Simulation summary

crystal & space group & method & imaginary part of the interband dielectric function at 3 eV & imaginary part of the interband dielectric function at 5 eV \\
\hline
intermetallic Cu$_3$Ag & C2/c & r²SCAN & 6.1 & 4.9 \\